DFT results

r²SCAN gives In3Ag2K(11-21) surface (space group P6/mmm) (remark: perhaps lowered by a distortion) a surface energy per unit area of 0.51 J/m^2. r2SCAN+rVV10 predicts that IrNb(112) surface (space group P4/mmm) has a surface energy per unit area of 3.02 J/m^2. r²SCAN predicts that Ga6Y2Ca(10-11) surface (space group P6/mmm) has a surface energy per unit area of 1.20 J/m^2. r2SCAN+rVV10 predicts that Sb8Se9S3(001) surface (space group P-1) has a surface energy per unit area of 0.21 J/m^2.